Computed values

- reaction COH* → OH* + C* on Mo/Si-terminated tetragonal MoSi2(110): r2SCAN+rVV10//rev-vdW-DF2 (remark: the same calculation in rev-vdW-DF2 missed its lab check) activation barrier from the adsorbed reactant 0.88 eV